Simulation summary

(0001) face of alpha-quartz SiO2 bearing 9.7 geminal silanols per square nanometer, etch step (*O)SiCl3 + HF(g) → *OH + SiCl3F(g) (HF breaking the last Si-O back bond; once the site has reacted with 1 HCl), lateral cell size: 1.44 nm²
functional: r2SCAN+rVV10
remark: charges from the smooth valence density
Bader charge of the reacting O atom at the transition state: -1.56 e
Bader charge of the reacting Si atom at the transition state: 3.01 e
Bader charge of the reacting F atom at the transition state: -0.80 e
Bader charge of the reacting H atom at the transition state: 0.70 e